Simulation summary

Au4SnGe3As4 (P1) was studied in DFT-LDA (remark: doubtful: it includes the strain energy of another functional's geometry), where its excess enthalpy over a mechanical mixture of C2 AuSnAs and C2 AuGeAs equals 7.202 meV atom⁻¹.
Within rev-vdW-DF2, Au₄Sn₃GeAs₄ (P1, #1) (remark: doubtful: it includes the strain energy of another functional's geometry) is found to have an excess enthalpy over a mechanical mixture of C2 AuSnAs and C2 AuGeAs of 8.342 meV atom⁻¹.